crystal & space group & case & method & remark & result \\
\hline
aluminium nitride (AlN) & - & vacant aluminum site complexed with scandium substituting for aluminum, spin-3/2 center with charge 0, near-Cs symmetry & PBEsol on HSE06 geometries & - & net spin on all the Al atoms 0.07 electrons; net spin on all the N atoms 2.93 electrons; net spin on all the Sc atoms 0.01 electrons \\
theta-Al2O3 & C2/m & Ga on Al's site next to a vacancy of O, charge -1, spin 1/2, on the Al site with 4 O at a mean 1.77 Å and the O site with 3 Al at a mean 1.79 Å, about C1 symmetry & DD-PBE0 on HSE06 geometries & - & net spin on all the Al atoms 0.51 electrons; net spin on all the Ga atoms 0.17 electrons; net spin on all the O atoms 0.32 electrons \\
monoclinic ZrO2 & P21/c & Al on Zr's site next to Y on Zr's site, charge -1, spin 1/2, about C1 symmetry & HSE06 & this charge is never the stable one & net spin on all the Al atoms -0.01 electrons; net spin on all the O atoms 1.02 electrons; net spin on all the Y atoms 0.01 electrons; net spin on all the Zr atoms -0.03 electrons \\
gallium mononitride (GaN) & - & beryllium substituting for gallium complexed with aluminum substituting for gallium, spin-1/2 center with charge 0, near-Cs symmetry & DD-PBE0 on HSE06 geometries & - & net spin on all the Al atoms 0.00 electrons; net spin on all the Be atoms 0.01 electrons; net spin on all the Ga atoms -0.01 electrons; net spin on all the N atoms 1.00 electrons \\
HfO2 & Pca21 & Al on Hf's site next to a vacancy of O, charge +2, spin 1/2, on the O site with 4 Hf at a mean 2.18 Å, about C1 symmetry & r2SCAN on HSE06 geometries & the electron may be partly the host's own & net spin on all the Al atoms -0.01 electrons; net spin on all the Hf atoms -0.02 electrons; net spin on all the O atoms 1.03 electrons \\
rutile tin(IV) oxide & P4$_2$/mnm, No. 136 & fluorine substituting for oxygen complexed with aluminum substituting for tin, spin-1/2 center with charge +1, near-Cs symmetry & DD-PBE0 on HSE06 geometries & - & net spin on all the Al atoms -0.01 electrons; net spin on all the F atoms 0.00 electrons; net spin on all the O atoms 1.02 electrons; net spin on all the Sn atoms -0.01 electrons \\
h-BN & P63/mmc & Al on B's site next to O on N's site, at the measured lattice, charge 0, spin 1/2, about Cs symmetry & PBEsol on HSE06 geometries & - & net spin on all the Al atoms 0.25 electrons; net spin on all the B atoms 0.44 electrons; net spin on all the N atoms 0.26 electrons; net spin on all the O atoms 0.05 electrons \\
cubic diamond (carbon) & - & beryllium substitutional complexed with an aluminum substitutional, charge state +1, S = 1, approximately C_3v symmetry & PBEsol on HSE06 geometries & - & net spin on all the Al atoms 0.09 electrons; net spin on all the Be atoms 0.02 electrons; net spin on all the C atoms 1.89 electrons \\
hafnon (hafnium(IV) silicate) & - & silicon antisite on the hafnium site complexed with aluminum substituting for silicon, q = 0, S = 1/2, approximately C1 symmetry & PBEsol on HSE06 geometries & a lower, rearranged state exists & net spin on all the Al atoms 0.00 electrons; net spin on all the Hf atoms 0.00 electrons; net spin on all the O atoms 1.00 electrons; net spin on all the Si atoms -0.01 electrons \\